Q: What does HSE06 on r2SCAN geometries give for a Ga atom (bonded to 6 O; 3.16 Å from the defect) at interstitial H (charge -1; as H on metal; nearest metals Ga at 1.5 Å, In at 2.2 Å, Ga at 2.7 Å, Ga at 3.1 Å and Ga at 3.2 Å) in amorphous In-Ga-O with In:Ga = 1:5 (remark: such values missed their lab check; a learned potential made the glass; usually not the lowest form at this charge)?
A: The quadrupole coupling C_Q of ⁷¹Ga is -14.9 MHz.

Task: estimate the DFT-r2SCAN result for a Ga atom (bonded to 5 O at 1.89 to 2.07 Å) in amorphous Ga-Zn-O with Ga:Zn = 1:1 (defect-free, quenched sample 8) (remark: such values missed their lab check; a learned potential made the glass).
Answer: quadrupole coupling C_Q of ⁷¹Ga 7.3 MHz and field-gradient asymmetry η 0.15

Task: estimate the HSE06 on r2SCAN geometries result for a Ga atom (bonded to 5 O; 3.88 Å from the defect) at an O vacancy holding one H (charge +1; as H on metal; the missing O was bonded to 2 In and 2 Ga; nearest metals Ga at 1.9 Å, Ga at 2.2 Å, In at 2.4 Å, In at 2.4 Å and Zn at 3.5 Å) in a-InGaZnO (In:Ga:Zn = 2:3:1) (remark: such values missed their lab check; a learned potential made the glass).
Answer: quadrupole coupling C_Q of ⁷¹Ga 20.4 MHz

Task: estimate the DFT-r2SCAN result for a Ga atom (bonded to 4 O; to 5 O without the defect; 2.36 Å from the defect) at an O vacancy (charge +2; the missing O was bonded to 3 Ga; nearest metals Ga at 2.4 Å, Ga at 2.7 Å, Ga at 2.8 Å, Ga at 3.0 Å and Ga at 3.0 Å) in Ga2O3 in the amorphous phase (remark: such values missed their lab check; a learned potential made the glass).
Answer: quadrupole coupling C_Q of ⁷¹Ga -13.0 MHz and field-gradient asymmetry η 0.52

Task: estimate the HSE06 on r2SCAN geometries result for a Ga atom (bonded to 4 O; 3.52 Å from the defect) at an O vacancy (charge +2; the missing O was bonded to 2 Ga and 2 Zn; nearest metals Ga at 2.2 Å, Zn at 2.4 Å, Ga at 2.4 Å, Zn at 2.7 Å and Zn at 2.8 Å) in amorphous Ga-Zn-O with Ga:Zn = 2:1 (remark: such values missed their lab check; a learned potential made the glass).
Answer: quadrupole coupling C_Q of ⁷¹Ga -12.5 MHz

Q: What does DFT-r2SCAN give for a Ga atom (neighbours O at 1.79, 1.80, 1.83 and 1.95 Å; nearest metal In at 3.02 Å; 2.36 Å from the defect) at interstitial H (charge +1; as a hydroxyl; nearest metals Ga at 2.4 Å, In at 2.5 Å, In at 2.8 Å, In at 2.9 Å and In at 3.0 Å) in a-InGaZnO (In:Ga:Zn = 3:2:1) (remark: such values missed their lab check; a learned potential made the glass)?
A: The quadrupole coupling C_Q of ⁷¹Ga is 26.9 MHz and the field-gradient asymmetry η is 0.52.

Task: estimate the DFT-r2SCAN result for a Ga atom (bonded to 5 O at 1.87 to 2.18 Å) in amorphous Ga-Zn-O with Ga:Zn = 5:1 (defect-free, quenched sample 4) (remark: such values missed their lab check; a learned potential made the glass).
Answer: quadrupole coupling C_Q of ⁷¹Ga 22.0 MHz and field-gradient asymmetry η 0.44

Q: What does HSE06 on r2SCAN geometries give for a Ga atom (bonded to 4 O; 3.76 Å from the defect) at interstitial H (charge -1; as a hydroxyl; nearest metals Ga at 2.4 Å, Zn at 2.5 Å, Ga at 2.8 Å, In at 2.8 Å and Zn at 3.0 Å) in a-InGaZnO (In:Ga:Zn = 1:4:1) (remark: such values missed their lab check; a learned potential made the glass; metals trap two of the electrons, and in HSE06 such forms are almost never as stable as charge +1)?
A: The quadrupole coupling C_Q of ⁷¹Ga is -17.7 MHz.

Q: What does DFT-r2SCAN give for a Ga atom (bonded to 5 O at 1.89 to 2.11 Å) in a-InGaZnO (In:Ga:Zn = 1:2:1) (defect-free, quenched sample 8) (remark: such values missed their lab check; a learned potential made the glass)?
A: The quadrupole coupling C_Q of ⁷¹Ga is -19.0 MHz and the field-gradient asymmetry η is 0.71.

Task: estimate the HSE06 on r2SCAN geometries result for a Ga atom (bonded to 4 O; 3.67 Å from the defect) at an O vacancy holding one H (charge -1; as H on metal; the missing O was bonded to 3 Ga; nearest metals Ga at 2.0 Å, Ga at 2.0 Å, Ga at 2.6 Å, In at 3.2 Å and Ga at 3.3 Å) in amorphous In-Ga-O with In:Ga = 1:2 (remark: such values missed their lab check; a learned potential made the glass; metals trap two of the electrons, and in HSE06 such forms are almost never as stable as charge +1).
Answer: quadrupole coupling C_Q of ⁷¹Ga -19.2 MHz